Calculated properties

* Li$_3$Ru$_2$IrAl$_6$ in P$\bar{3}$m1, (10$\bar{1}$4) surface: r2SCAN work function Φ 4.0 eV
* Ta4BeSi3As4 in Amm2: r2SCAN net magnetic moment μ 0.0 μB/atom
* Sr$_5$Cu$_{12}$GeSi$_6$Se$_{24}$ in C2: r2SCANh enthalpy of formation -0.8 eV/atom
* RuOF$_2$ in C2/c: r2SCAN largest atomic magnetic moment 0.61 Bohr magnetons, saturation magnetic polarisation J$_s$ 0.00 T, energy change from FM to the most stable non-FM ordering -70 meV per magnetic atom